Simulation summary

| formula | symmetry | case | functional | remark | energy gain of the trapped state over the delocalized state [eV] |
|---|---|---|---|---|---|
| Cu2HgSiTe3Se | Cm | self-trapped hole (STH) | r2SCAN+rVV10 | no self-trapped carrier was found | 0.00 |